DFT results

According to SCAN+rVV10, the Sn_{Pd}^{0} defect (site 3 of 4) in tetragonal Pd9Sn2Bi (P4/mmm, no. 123) (simulation box of 24 atoms) has a D(E) averaged from about 0.4 eV below to about 0.4 eV above EF of 0.526 states/eV per atom.
According to hybrid DFT (HSE06), the H_{i}^{0} defect in orthorhombic ScFe5Ga7 (Imm2, no. 44) (simulation box of 26 atoms) has a D(E) averaged from about 0.4 eV below to about 0.4 eV above EF of 0.271 states/eV per atom, a spin polarization near EF of -22.03 %, a total spin magnetic moment of the cell of 25.14 μB and a highest spin moment of any atom of 2.963 μB.
According to EV93, the Ge_{i}^{0} defect in orthorhombic Zn3In2Ge3N8 (Cmm2, no. 35) (simulation box of 32 atoms) has a D(E) averaged from about 0.4 eV below to about 0.4 eV above EF of 0.129 states/eV per atom.
At the DFT (PBEsol) level, the As_{Ge} defect (site 2 of 7) in orthorhombic SnGe6 (Imm2, no. 44) (1 of 24 replaced) (remark: doubtful: it relaxed to a cell whose proportions differ from the given one's by over 8%) shows a D(E) averaged from about 0.4 eV below to about 0.4 eV above EF of 0.162 states/eV per atom.
According to DFT (r2SCAN), tetragonal CoAl3 (P4_2/mnm, no. 136) has a D(E) averaged from about 0.4 eV below to about 0.4 eV above EF of 0.299 states/eV per atom.
At the hybrid DFT (HSE06) level, Cr substituting for V in Zr2TiVC4 (R3m) (1 in 4) shows a D(E) averaged from about 0.4 eV below to about 0.4 eV above EF of 0.163 states/eV per atom, a spin polarization near EF of -15.10 %, a total spin magnetic moment of the cell of 2.535 μB and a highest spin moment of any atom of 2.477 μB.
According to DFT (LDA), Ag substituting for Si in TaSi2 (P3212) (1 in 18) has a D(E) averaged from about 0.4 eV below to about 0.4 eV above EF of 0.281 states/eV per atom.
At the LAK level, the Ti_{Ni}^{0} defect in cubic TiRuNiAl (F-43m, no. 216) (simulation box of 32 atoms) shows a D(E) averaged from about 0.4 eV below to about 0.4 eV above EF of 0.634 states/eV per atom.
According to r2SCAN+SOC, Ta substituting for Ti in TiW6 (R-3m) (1 in 4) has a D(E) averaged from about 0.4 eV below to about 0.4 eV above EF of 0.407 states/eV per atom.
At the HLE17 level, TaMo3SSe7 (P3m1) shows a D(E) averaged from about 0.4 eV below to about 0.4 eV above EF of 0.241 states/eV per atom.
At the r2SCAN+rVV10 level, orthorhombic Ba2CuSi3 (Fmmm, no. 69) shows a D(E) averaged from about 0.4 eV below to about 0.4 eV above EF of 0.322 states/eV per atom.
At the AM05 level, hexagonal CaC6 (P6_3/mmc, no. 194) shows a D(E) averaged from about 0.4 eV below to about 0.4 eV above EF of 0.195 states/eV per atom.
According to mBEEF, tetragonal CaCd2SbBr3 (P4/mmm, no. 123) has a D(E) averaged from about 0.4 eV below to about 0.4 eV above EF of 0.270 states/eV per atom.
At the rev-vdW-DF2 level, the Au_{Sr}^{0} defect (14-fold site) in tetragonal Sr4Au2N (I4/mmm, no. 139) (simulation box of 35 atoms) shows a D(E) averaged from about 0.4 eV below to about 0.4 eV above EF of 0.486 states/eV per atom.
According to DFT (LDA), the Hf_{Sc} defect (next to 3 N) in rhombohedral Sc8CN3 (R-3m, no. 166) (1 of 16 replaced) has a D(E) averaged from about 0.4 eV below to about 0.4 eV above EF of 0.714 states/eV per atom.
According to DFT (r2SCAN), the Hf_{Ti} defect (next to 1 Ti, 12 V and 3 Zr) in trigonal ZrTi3V8 (P3m1, no. 156) (1 of 9 replaced) has a D(E) averaged from about 0.4 eV below to about 0.4 eV above EF of 1.687 states/eV per atom.